AgF (silver fluoride) (Pm-3m), +2% biaxial strain in the (001) plane
functional: GGA-PBEsol
remark: doubtful
mean density of states in a window of roughly ±0.2 eV centred on E$_F$: 0.146 states/eV per atom

wurtzite gallium nitride (P6$_3$mc), +3% biaxial strain in the (11-20) plane, other dimensions held
functional: GGA-PBE
average nearest-neighbour interatomic distance: 1.997 Å
shortest Ga–neighbor distance in the first coordination shell: 1.997 Å
longest Ga bond length in the first coordination shell: 2.026 Å

Fe4Co5Ni (P4/mmm), +1.5% uniaxial strain along [100]
functional: PET-OMat-S (machine-learned potential)
volume: 11.4 Å3/atom

PtIr (R-3m)
functional: GGA-PBEsol
mean density of states in a window of roughly ±0.4 eV centred on E$_F$: 1.247 states/eV per atom